Computed values

Task: estimate the r2SCAN result for CoTi2Te4 (No. 12).
Answer: bulk modulus B_0 70 GPa

Q: What does PBEsol give for BaAgSi6 (No. 123) (on the lattice of BaAgGa6)?
A: The bulk modulus B_0 is 36 GPa.

Q: What does HSE06 give for ordered CaMg0.5Cd1.5Ag2 (No. 115)?
A: The bulk modulus B_0 is 47 GPa.

Q: What does PBEsol give for In3PAs2 (No. 6) (Pm order with 44% unlike pairs)?
A: The bulk modulus B_0 is 58 GPa.